Computed values

HfZrO4 (I41/a), Y substituting for Zr, 1 in 4
functional: WC
total spin moment per cell: 0.920 Bohr magnetons
largest atomic spin magnetic moment: 0.111 Bohr magnetons

cubic Ba2TiMnO6 (Fm-3m), substitutional Na on the Ba site (NaBa), substituted fraction x = 1/8
functional: WC
remark: not the ground state
total spin moment per cell: 11 Bohr magnetons
largest atomic spin magnetic moment: 2.338 Bohr magnetons

trigonal ordered In0.75Ga0.25Se0.75S0.25 (P3m1), substitutional I on the Se site (ISe) (site 2 of 3), substituted fraction x = 1/12
functional: PBE+D3(BJ)
remark: doubtful: the moment doesn't fit the electron count, so bands are partly filled on this k-mesh
total spin moment per cell: 0.556 Bohr magnetons
largest atomic spin magnetic moment: 0.043 Bohr magnetons

trigonal InGa4AlSb6 (P3m1), substitutional Hg on the Ga site (HgGa) (site 2 of 4), substituted fraction x = 1/12
functional: DFT (PBEsol)
remark: doubtful
total spin moment per cell: 0.001 Bohr magnetons
largest atomic spin magnetic moment: 0.000 Bohr magnetons

Ruddlesden–Popper Sr3Ti2O7 (I4/mmm), substitutional Ta on the Ti site (TaTi), substituted fraction x = 1/4
functional: DFT (PBEsol)
remark: doubtful
total spin moment per cell: 0.098 Bohr magnetons
largest atomic spin magnetic moment: 0.125 Bohr magnetons

SnGeO4 (P2/c), neutral Sn vacancy, 24-atom cell
functional: r²SCAN+D3(BJ)-ATM
total spin moment per cell: 4 Bohr magnetons
largest atomic spin magnetic moment: 0.702 Bohr magnetons

tetragonal STO (I4/mcm), neutral antisite Ti on the Sr sublattice (TiSr), cell size N_atoms = 40
functional: DFT (r2SCAN)
remark: doubtful: the moment doesn't fit the electron count, so bands are partly filled on this k-mesh
total spin moment per cell: 0.613 Bohr magnetons
largest atomic spin magnetic moment: 0.900 Bohr magnetons

phenacite-type germanium nitride, neutral native N interstitial (N_{i}), cell size N_atoms = 28
functional: DFT (PBE)
total spin moment per cell: 1 Bohr magnetons
largest atomic spin magnetic moment: 0.534 Bohr magnetons

trigonal ordered MoS0.5Se1.5 (P3m1), substitutional P on the S site (PS) (site 2 of 2), substituted fraction x = 1/6
functional: PBE+D3(BJ)
remark: doubtful
total spin moment per cell: 0.318 Bohr magnetons
largest atomic spin magnetic moment: 0.046 Bohr magnetons

cubic barium stannate (Pm-3m), neutral vacancy on the Sn sublattice (VSn), cell size N_atoms = 40
functional: RPBE
remark: doubtful: the moment doesn't fit the electron count, so bands are partly filled on this k-mesh
total spin moment per cell: 3.333 Bohr magnetons
largest atomic spin magnetic moment: 0.297 Bohr magnetons

rhombohedral vanadium(III) fluoride (R-3c), substitutional Hf on the vanadium site (Hf_{V}), with 25% hafnium
functional: DFT (PBEsol)
total spin moment per cell: 7 Bohr magnetons
largest atomic spin magnetic moment: 2.221 Bohr magnetons

monoclinic ordered Hf0.25Ti0.75O2 (P2), neutral vacancy on the Ti sublattice (VTi) (site 1 of 3), cell size N_atoms = 24
functional: DFT (PBE)
total spin moment per cell: 4 Bohr magnetons
largest atomic spin magnetic moment: 0.420 Bohr magnetons

Ge3Si3N8 (Imm2), neutral N interstitial, 28-atom cell
functional: DFT (PBE)
remark: doubtful
total spin moment per cell: 0.500 Bohr magnetons
largest atomic spin magnetic moment: 0.204 Bohr magnetons

ZnSiN2 (R3m), neutral N vacancy (next to 3 Si and 1 Zn), 28-atom cell
functional: DFT (PBE)
total spin moment per cell: 1 Bohr magnetons
largest atomic spin magnetic moment: 0.088 Bohr magnetons

orthorhombic TiHf2O6 (C222), substitutional Ag on the Hf site (AgHf), with 12.5% silver
functional: LDA+U
total spin moment per cell: 1 Bohr magnetons
largest atomic spin magnetic moment: 0.210 Bohr magnetons

kyanite (Al2SiO5), neutral antisite Al on the Si sublattice (AlSi) (site 1 of 2), cell size N_atoms = 32
functional: DFT (PBEsol)
total spin moment per cell: 0.986 Bohr magnetons
largest atomic spin magnetic moment: 0.181 Bohr magnetons

tetragonal PTO (P4mm), substitutional Sb on the Ti site (SbTi), +2% (001) epitaxial strain, dopant fraction 1/8
functional: DFT (r2SCAN)
remark: doubtful
total spin moment per cell: 0.000 Bohr magnetons
largest atomic spin magnetic moment: 0.000 Bohr magnetons

trigonal Ga4Al2N3P3 (P3m1), neutral antisite P on the Ga sublattice (PGa) (site 2 of 4), cell size N_atoms = 36
functional: DFT (PBE)
total spin moment per cell: 0.091 Bohr magnetons
largest atomic spin magnetic moment: 0.017 Bohr magnetons

β-Si3N4 (P63/m), neutral Si vacancy, 28-atom cell
functional: TPSS
total spin moment per cell: 4 Bohr magnetons
largest atomic spin magnetic moment: 0.677 Bohr magnetons

cubic barium yttrium tantalate (Fm-3m), substitutional Mo on the Ta site (MoTa), substituted fraction x = 1/4
functional: WC
remark: doubtful
total spin moment per cell: 1 Bohr magnetons
largest atomic spin magnetic moment: 0.669 Bohr magnetons

aluminum nitride, neutral native Al interstitial (Al_{i}), cell size N_atoms = 48
functional: DFT (PBEsol)
remark: doubtful: the moment doesn't fit the electron count, so bands are partly filled on this k-mesh
total spin moment per cell: 0.853 Bohr magnetons
largest atomic spin magnetic moment: 0.030 Bohr magnetons

monoclinic InAlO3 (Cm), substitutional Sn on the In site (SnIn) (4-fold site), with 25% tin
functional: DFT (PBEsol)
remark: doubtful
total spin moment per cell: 0.344 Bohr magnetons
largest atomic spin magnetic moment: 0.069 Bohr magnetons

orthorhombic In2AlP2As (Imm2), neutral vacancy on the As sublattice (VAs), cell size N_atoms = 30
functional: DFT (r2SCAN)
remark: doubtful
total spin moment per cell: 0.332 Bohr magnetons
largest atomic spin magnetic moment: 0.053 Bohr magnetons

TiSiO4 (P321), Ag substituting for Si, 1 in 6
functional: r²SCAN+rVV10
total spin moment per cell: 3 Bohr magnetons
largest atomic spin magnetic moment: 0.844 Bohr magnetons

tetragonal SiZrO4 (I-4m2), substitutional Ta on the Zr site (TaZr), (001) biaxial strain ε∥ = -3.6% (ordered-cell indexing), 1 of 5 sublattice sites
functional: DFT (PBE)
total spin moment per cell: 0.999 Bohr magnetons

orthorhombic titanium dioxide (Pnma), substitutional N on the O site (NO) (2-fold site), with 6.25% nitrogen
functional: AM05
total spin moment per cell: 1 Bohr magnetons
largest atomic spin magnetic moment: 0.681 Bohr magnetons

cubic perovskite SZO, substitutional N on the O site (NO), with 4.17% nitrogen
functional: DFT (PBE)
total spin moment per cell: 1 Bohr magnetons
largest atomic spin magnetic moment: 0.465 Bohr magnetons

monoclinic Sc4AlInN6 (C2/m), substitutional Cd on the Sc site (CdSc) (site 1 of 2), substituted fraction x = 1/8
functional: DFT (PBE)
total spin moment per cell: 1 Bohr magnetons
largest atomic spin magnetic moment: 0.161 Bohr magnetons

rhombohedral Na3AuS2 (R-3c), neutral H in an interstitial position (H_{i}), cell size N_atoms = 24
functional: DFT (PBEsol)
total spin moment per cell: 1 Bohr magnetons
largest atomic spin magnetic moment: 0.193 Bohr magnetons

W2MoS4Se2, Fe substituting for W (next to 6 S) in a sheet, 25% Fe
functional: PBEsol+U
total spin moment per cell: 2 Bohr magnetons
largest atomic spin magnetic moment: 2.908 Bohr magnetons

monoclinic ordered Ge0.9Si0.1 (Cm), neutral vacancy on the Ge sublattice (VGe) (site 4 of 9), cell size N_atoms = 30
functional: DFT (r2SCAN)
remark: doubtful
total spin moment per cell: 0.222 Bohr magnetons
largest atomic spin magnetic moment: 0.043 Bohr magnetons

stishovite (silica) (P42/mnm), neutral F in an interstitial position (F_{i}), cell size N_atoms = 24
functional: mBJ
total spin moment per cell: 1 Bohr magnetons
largest atomic spin magnetic moment: 0.679 Bohr magnetons